* Al2SeS [R3m], sheet, 1 layer: PBE+D3(BJ) valence band maximum below the vacuum level 6.0 eV